Gd2Ni12As7 (P-6), La substituting for Gd (18-fold site), 1 in 4; DFT (PBEsol); mean density of states in a window of roughly ±0.4 eV centred on E_F 0.619 states/eV per atom; spin polarization P close to the Fermi level -5.91 %; total spin moment per cell 21.16 Bohr magnetons; maximum local spin moment 6.981 Bohr magnetons